an extra O atom in amorphous W36Si14N50, mean over cells, no tunneling by RPBE + harmonic transition-state theory on rescaled r2SCAN geometries and vibrations (remark: not checked against measurements; for H in metallic glasses such barriers are mostly above the measured ones; a learned potential made the glass; may be off by several orders of magnitude) → log10 diffusivity (m²/s, 25 °C) -65.0, log10 diffusivity (m²/s, 100 °C) -53.3, log10 diffusivity (m²/s, 400 °C) -32.4
a-Ga$_{2}$O$_{3}$, O atom (bonded to 3 Ga at 1.81 to 2.16 Å), quenched, defect-free, sample ID 7 by HSE06 on r2SCAN geometries (remark: such values missed their lab check; a learned potential made the glass) → ¹⁷O C_Q 5.85 MHz
bond scission step CoH(PF$_{3}$)$_{4}$* → Co(PF$_{3}$)$_{4}$* + H* on the Co/Si-terminated (100) facet of CoSi at an initial coverage of 6.4 Cl* per nm², 1.56 nm² surface supercell by harmonic transition-state theory on RPBE//rev-vdW-DF2 (remark: may be too fast, as any rise to the separated fragments isn't counted) → common logarithm of the reaction probability per surface collision from the gas phase at 300 °C, layer blocking not included -28.6
HfZrO4 (Pc), Al on Zr's site next to W on Hf's site, polar orthorhombic phase, Hf and Zr in alternate (001) planes, charge -3, spin 1, about C1 symmetry, nucleus: W with 6 O at 2.09 to 2.26 Å and 1 Zr at 2.77 Å, part of the defect and with the most spin by PBEsol on HSE06 geometries (remark: transition-metal guests' couplings missed their lab check; the orbital term is left out, and may be large; the isotropic part lacks core polarization) → ¹⁸³W anisotropic HFCC (A∥ − A$_{iso}$)/2 6.55 MHz
Hf diffusion along the Σ5 (210)[001] symmetric tilt grain boundary in fcc Rh by RPBE (remark: the same calculation in r2SCAN missed its lab check) → diffusion barrier of the Hf_RhV_Rh pair along [1$\bar{2}$0] 2.00 eV, hafnium interstitial or interstitialcy migration barrier in the [001] direction 1.58 eV
c-In$_{2}$O$_{3}$, N$_{\mathrm{O}}$-Mo$_{\mathrm{In}}$ complex, charge +1, spin 1/2, on the In site with 6 O at a mean 2.19 Å, about C1 symmetry, nucleus: In with 6 O at 2.12 to 2.24 Å, 3.95 Å from the atom with the most spin by DFT-HSE06 (remark: the isotropic part lacks core polarization) → ¹¹⁵In isotropic hyperfine constant 52.5 MHz, axial hyperfine parameter b for indium-115 (with A∥ = a + 2b) 1.71 MHz
bare Cu(111), P atom (bonded to 3 O and C) of intact adsorbed BuPO3H2, coverage 0.67 per nm² by r2SCAN ΔSCF on r2SCAN+rVV10 geometries (remark: not checked against measurements) → core-level P 2p3/2 binding-energy shift (relative to P bonded to 3 O and C in gaseous BuPO3H2, after adding the adsorbate-free surface's work function) -0.50 eV, initial-state part of the P 2p3/2 shift (relative to P bonded to 3 O and C in gaseous BuPO3H2, after adding the adsorbate-free surface's work function) 1.48 eV, final-state (screening) part of the P 2p3/2 shift (relative to P bonded to 3 O and C in gaseous BuPO3H2, after adding the adsorbate-free surface's work function) -1.98 eV
initially bare GaN(10-10), after replacing 2 N by 3 O at 6.1 places per nm², surface unit cell of 0.99 nm² by rev-vdW-DF2//r2SCAN+rVV10 → change in the vacuum level from the unmodified surface, with potentials aligned deep in the slab 1.89 eV
Si, Fe$_{\mathrm{i}}$-Zn$_{\mathrm{Si}}$ complex, ground-state configuration in each charge state by DD-r2SCAN → defect relaxation volume for q = 0 6.3 Å^3, biaxial strain coefficient of the formation energy, (001) plane, tensile strain positive, charge state q = 0 -50 meV/%, dE_f/dε for uniaxial stress ∥ [110] (ε > 0 in tension, q = 0, min. over orientations) -43 meV/%, highest slope of formation energy vs. tensile strain among defect orientations, uniaxial stress along [110], charge 0 -3 meV/%
hydroxylated ($\bar{1}$11) surface of monoclinic HfO$_{2}$ with 2.3 terminal and 2.3 bridging OH groups per nm², C atom (in C3H8AlO2; bonded to 3 H and C; one of 2 alike) of the adsorbed product of the step O-AlMe(OiPr)* + H2O → O-Al(OH)(OiPr)* + CH4 (earlier: AlMe2(OiPr) monomer binds at O-H and loses Me as CH4), surface coverage 0.76 nm⁻² by r2SCAN ΔSCF on r2SCAN+rVV10 geometries (remark: its lab check passed, but had no case like this; the product may have lower forms) → C 1s BE (vs. E$_{vac}$ of the adsorbate-free surface, one-point calibration to experiment) 289.78 eV
amorphous In-Ga-Zn-O (In:Ga:Zn = 1:1:2), O atom (neighbours Ga at 1.85 Å (which has 4 O), Ga at 1.87 Å (4 O), Zn at 1.89 Å (4 O); 3.71 Å from the defect) at an O vacancy (charge 0; the missing O was bonded to 2 Ga and 1 Zn; nearest metals Zn at 1.5 Å, Ga at 1.8 Å, Ga at 2.1 Å, Zn at 3.1 Å and Zn at 3.3 Å), broadening of 1 eV, energy axis shifted so the ZnO peak matches experiment by r2SCAN with a full core hole (remark: such values missed their lab check; a learned potential made the glass; includes a lasting rearrangement of the glass) → oxygen K-edge XAS onset (0.25 Mb cross-section threshold) 532.70 eV, O K-edge absorption centroid position in the 528–548 eV window 538.95 eV, E$_{peak}$ (O K-edge XAS, peak 1 of 3) 537.3 eV, O K-edge absorption peak energy (2nd of 3 peaks) 543.4 eV, O K-edge absorption peak energy (3rd of 3 peaks) 545.3 eV
Al_Si near the interface of the Si$_{3}$N$_{4}$-capped polar faces of Al$_{0.25}$Ga$_{0.75}$N, 1.7 Å inside a-Si$_{3}$N$_{4}$, from interface 1, the metal face (0001) of Al$_{0.25}$Ga$_{0.75}$N against Si$_{3}$N$_{4}$, at a 4-fold N-coordinated site by DFT-HSE06 (remark: one site in one model) → net magnetic moment (spin only) in charge state 0 1 μ_B, shortest bond distance from the Al atom, to a neighbouring N, charge state 0 1.828 angstrom, IAO charge of the Al atom, charge state 0 1.11 e, max. Hirshfeld spin per atom (N, q = 0) 0.54 μ_B
W substituted for Si at the (113) twin boundary in TiSi$_{2}$ (C54 structure), solute loading 1.4 atoms nm⁻², a the shortest axis, c the longest by r2SCAN + Landauer transport (remark: this method missed its lab check on pure metals' clean boundaries; may not be converged) → excess specific resistance relative to the clean boundary 0.040 fΩ m², resistance–area product (RA) 1.72 fΩ m², average electron reflection coefficient 50.8 %, areal Landauer conductance 0.2959 ×10¹⁵ S/m²
adsorbed Mo(C$_{6}$H$_{6}$)$_{2}$ on Mo(110) by detailed balance with unit sticking on optB88-vdW//rev-vdW-DF2 (remark: the same calculation in rev-vdW-DF2 missed its lab check on binding energies) → log₁₀ of the desorption rate coefficient in s⁻¹ at 300 °C -0.4
4H-SiC (P63mc), C on Si's site next to Ti on Si's site, 4H polytype, charge 0, on the Si site with 4 C at 1.88 to 1.89 Å, atom: C with 3 Si at 1.86 Å and 1 Ti at 2.02 Å, 2.0 Å from the defect by DFT-r2SCAN → net Bader charge on C in the ground state -2.53 e, Δq$_{Bader}$(C) relative to the pristine bulk 0.20 e
oxidation of the Ge–Ge bond in the germanium cluster model Ge(GeH$_{3}$)$_{2}$(OH)–GeH$_{3}$ by peracetic acid in aqueous solution, concerted oxidation with 3 additional explicit waters, etchant concentration 1 mol L⁻¹ by ωB97M-V/C-PCM//B3LYP-D4 (remark: this method missed its lab check; the change with temperature is unreliable; ωB97M-V's barriers for Ge and SiGe are far above those from measured etch rates) → log10 of the per-bond transition state theory rate in s⁻¹ at 80 °C in 1 M etchant -7.0
diamond (C), C$_{\mathrm{i}}$-Mg$_{\mathrm{C}}$ complex, ground-state configuration in each charge state by DD-r2SCAN → relaxation volume in charge state -1 with the Fermi level at the valence band maximum 19.3 Å^3, relaxation volume for q = -1, E$_{F}$ at the CBM 18.5 Å^3, minimum dE_f/dε over defect orientations for biaxial tensile strain in the (001) plane, q = -1, E$_{F}$ at the VBM -1216 meV/%, largest (most positive) strain derivative of the formation energy among defect orientations, (001) biaxial tension, charge state -1, Fermi level at the valence band maximum -600 meV/%, strain derivative of the defect formation energy for uniaxial stress along [110] (tensile strain positive), charge state -1, E$_{F}$ at the VBM, minimum over defect orientations -661 meV/%, max ∂E$_{form}$/∂ε for [110] uniaxial stress, tension positive, maximum taken over orientations, charge state q = -1, ε$_{F}$ = VBM -237 meV/%
ZnEt2 adsorbed on hydroxylated monoclinic ZrO2(-111), with 2.3 terminal OH, 2.3 bridging OH and 2.3 H2O per nm², coverage 0.75 per nm², intact by r2SCAN+rVV10 → E$_{def}$(surface) 0.85 eV, energy cost of distorting the adsorbate from its free geometry to its adsorbed geometry 0.66 eV, adsorbate-surface interaction energy relative to the deformed fragments -2.60 eV, non-local dispersion part of the adsorption energy -0.57 eV
single Ti atom adsorbed on the W(110) surface at a biaxial tensile strain of 1.5% by DFT-PBEsol (remark: not checked against measurements) → ΔE$_{hop}$, easy direction 0.491 eV
the reaction RuF5* + H* → RuF4* + HF* on Ru(0001) precovered with 11.8 H per nm², 1.02 nm² cell by optB88-vdW//rev-vdW-DF2 (remark: the same calculation in rev-vdW-DF2 missed its lab check on clean surfaces' barriers; only an estimate, as no saddle converged) → E$_{a}$ relative to separately adsorbed reactants 1.56 eV
rock salt Zn0.67Mg0.33O with Se on 2.08% of the anion sites, 0 GPa, Zn$_{32}$Mg$_{16}$O$_{47}$Se quasirandom supercell, single configuration by r2SCAN+rVV10 → effective coordination number of Se 6.0, average bond length of Se 2.342 angstrom
CoSi$_{2}$ (cobalt silicide) (Fm$\bar{3}$m), decohesion at a (111) layer of arsenic atoms substituting for silicon, CaF2-type structure, As areal density 2.05 nm⁻² or 1 per 4 in-plane primitive cells, neutral supercell, cut between layers spaced 1.53 Å, Si outermost on both faces, As residing on the relaxed cleaved surface by DFT-r2SCAN → electron work function (of the face with As) 5.07 eV
one Rh atom filling a single Pt vacancy 4.0 Å beneath the Si-terminated (011) facet of PtSi, cell edges b₀ < a₀ < c₀ by rev-vdW-DF2 (remark: this method missed its lab check on pure metals) → substitutional formation energy E$_{form}$ (Rh supplied by solid rhodium, Pt removed to solid platinum) -0.53 eV
β-Si$_{3}$N$_{4}$(0001) covered with NH$_{2}$ (6.0 nm⁻²) and NH (6.0 nm⁻²), band of the symmetric N-H stretch of weakly hydrogen-bonded NH2 bonded to Hf and Si (one mode per cell) at the reacting site after the step N-H* + HfCl4 → N-HfCl3* + HCl, 1.5 nm² supercell by DFT-PBEsol (remark: such values missed their lab check in r2SCAN+rVV10; the product may have lower forms) → harmonic frequency ω 3331 cm-1